Calculated properties

| compound | space group | case | theory | true (Cauchy) shear stress when sheared by 35% [GPa] |
|---|---|---|---|---|
| gallium(III) arsenide (GaAs) | F-43m | pure shear stress on the (111) plane in the [1-10] direction | RPBE | 5.83 |